We ran HSE06 on the neutral Ta vacancy (site 1 of 3) in orthorhombic W<sub>6</sub>NbTa<sub>5</sub> (#71) (24-atom supercell, elemental reference states) (remark: doubtful: it includes the strain energy of another functional's geometry) and found that its E<sub>form</sub> is 5.6 eV. We ran HSE06 on a neutral Pb vacancy in Tl2PbHfSe4 (C2/c) (32-atom cell, from the pure elements) (remark: doubtful: it includes the strain energy of another functional's geometry) and found that its E<sub>form</sub> is 2.9 eV. We ran r²SCAN on a neutral Ba vacancy in BaAuIn2Si (I4mm) (25-atom cell, from the pure elements) (remark: doubtful) and found that its E<sub>form</sub> is 3.5 eV. We ran HSE06 on a neutral Zr antisite on the Ni site in tetragonal NiZrGe<sub>2</sub> (#129) (32-atom supercell, elemental reference states) (remark: doubtful: it includes the strain energy of another functional's geometry) and found that its E<sub>form</sub> is 0.8 eV. We ran MACE-MPA-0 (machine-learned potential) on neutral interstitial Na in rhombohedral LaNa<sub>3</sub>Cl<sub>6</sub> (#148) (30-atom supercell, elemental reference states) and found that its E<sub>form</sub> is -0.8 eV. When a neutral P vacancy in Nb4GaC2P (P-6m2) (32-atom cell, from the pure elements) is calculated with r²SCAN, the E<sub>form</sub> is 2.8 eV. We ran HSE06+D3(BJ) on a neutral S antisite on the Se site in trigonal ordered Ga<sub>0.5</sub>Al<sub>0.5</sub>Se<sub>0.5</sub>S<sub>0.5</sub> (#156) (36-atom supercell, elemental reference states) (remark: doubtful: it includes the strain energy of another functional's geometry) and found that its E<sub>form</sub> is -0.4 eV. When a neutral In antisite on the Li site (site 2 of 2) in monoclinic In<sub>2</sub>Li<sub>2</sub>SiS<sub>6</sub> (#9) (44-atom supercell, elemental reference states) is calculated with r²SCAN, the E<sub>form</sub> is 2.7 eV. When a neutral La antisite on the Pt site (next to 1 Ir and 6 La) in rhombohedral Pt<sub>2</sub>CoIrLa<sub>6</sub> (#146) (30-atom supercell, elemental reference states) is calculated with GGA-PBEsol, the E<sub>form</sub> is 3.3 eV. We ran r²SCAN on a neutral Rh interstitial in BaRhBiO6 (P312) (27-atom cell, from the pure elements) and found that its E<sub>form</sub> is -2.9 eV. We ran GGA-PBEsol on a neutral O vacancy (site 4 of 4) in TiRu3O8 (P2/m) (48-atom cell, from the pure elements) and found that its E<sub>form</sub> is 3.8 eV. When the neutral Ta vacancy in tetragonal TaZrScO<sub>6</sub> (#102) (36-atom supercell, elemental reference states) is calculated with HSE06 (remark: doubtful: it includes the strain energy of another functional's geometry), the E<sub>form</sub> is 19.2 eV. We ran LDA on the neutral O vacancy (next to 4 Mg) in monoclinic ordered Mg<sub>1.5</sub>Zn<sub>0.5</sub>SnO<sub>3</sub> (#6) (24-atom supercell, elemental reference states) (remark: doubtful: it includes the strain energy of another functional's geometry) and found that its E<sub>form</sub> is 6.1 eV. When the neutral Np vacancy in rock-salt NpN (32-atom cell, N-rich growth conditions) is calculated with PET-OMat-S (machine-learned potential), the E<sub>form</sub> is 0.6 eV. When neutral interstitial vanadium in orthorhombic VMo<sub>3</sub>Te<sub>8</sub> (#25) (24-atom supercell, elemental reference states) is calculated with r2SCAN+rVV10, the E<sub>form</sub> is 0.1 eV. When a neutral As-on-Ga antisite (site 4 of 4) in Ga8P7As (Fmm2) (32-atom cell, from the pure elements) is calculated with HSE06 (remark: doubtful: it includes the strain energy of another functional's geometry), the E<sub>form</sub> is 3.0 eV. We ran GGA-PBEsol on a neutral Zn antisite on the Ti site in tetragonal GaZnTiHf (#119) (32-atom supercell, elemental reference states) and found that its E<sub>form</sub> is 0.6 eV. We ran LDA on the neutral Sn vacancy (site 1 of 3) in monoclinic ordered Sn<sub>0.25</sub>Si<sub>0.75</sub> (#6) (24-atom cell, Si-rich growth conditions) (remark: doubtful: it includes the strain energy of another functional's geometry) and found that its E<sub>form</sub> is 1.9 eV. When a neutral Pt interstitial in PtSeTe (P3m1) (45-atom cell, from the pure elements) is calculated with optB88-vdW (remark: doubtful: it includes the strain energy of another functional's geometry), the E<sub>form</sub> is 1.7 eV. When the V_{Ti}^0 defect in tetragonal BaTiN2 (P4/nmm) (32-atom cell, from the pure elements) is calculated with optB88-vdW (remark: doubtful: it includes the strain energy of another functional's geometry), the E<sub>form</sub> is 9.9 eV. When the neutral Fe vacancy in rhombohedral IrFe<sub>3</sub>Sc<sub>2</sub> (#166) (24-atom supercell, elemental reference states) is calculated with HSE06 (remark: doubtful: it includes the strain energy of another functional's geometry), the E<sub>form</sub> is 2.6 eV. We ran SevenNet-0 (machine-learned potential) on a neutral Al-on-Cu antisite (site 2 of 4) in Ag2Cu2Al (P3m1) (40-atom cell, from the pure elements) and found that its E<sub>form</sub> is -0.2 eV. When a neutral Cd antisite on the Zn site in rhombohedral ordered Cd<sub>0.75</sub>Zn<sub>0.25</sub>S<sub>0.25</sub>Te<sub>0.75</sub> (#160) (32-atom supercell, elemental reference states) is calculated with vdW-DF2 (remark: doubtful: it includes the strain energy of another functional's geometry), the E<sub>form</sub> is 0.5 eV. When the neutral Nb vacancy (14-fold site) in orthorhombic MoW<sub>2</sub>Nb<sub>2</sub>Ta (#38) (24-atom supercell, elemental reference states) is calculated with GGA-PBEsol, the E<sub>form</sub> is 3.5 eV.